DFT results

Hf3NbC4 in Pm-3m / PET-OMAD-S (machine-learned potential) (remark: without LO-TO splitting) / highest-frequency Γ mode without LO–TO splitting 582 1/cm
Rb2PN5 in Fmmm / GGA-PBEsol / E_f -0.03 eV/atom
TiNbWAg in Pmmm / GGA-PBEsol / polycrystalline Poisson's ratio ν (Hill average) 0.343 / polycrystalline longitudinal sound velocity 5.042 km/s / polycrystalline transverse sound velocity 2.464 km/s / θD from elastic constants 324.7 K
MgPt2In in P4/mmm / PET-MAD-S 1.6 (machine-learned potential) / lowest zone-center optical phonon frequency (negative if imaginary) 86.96 1/cm
Ba2Y2Li3Ag in I4mm / WC (remark: doubtful: it includes the strain energy of another functional's geometry) / E_f 0.04 eV/atom
MgZrIrMn in F-43m / r²SCAN (remark: without LO-TO splitting) / highest-frequency Γ mode without LO–TO splitting 293 1/cm
Sc2InN3 in Immm, +2% uniaxial strain along [100] / r²SCAN / theoretical Eg 1.55 eV
AuPS2 in Cm, +2.4% uniaxial strain along [001], other dimensions held / rVV10 / theoretical lowest direct bandgap 0.472 eV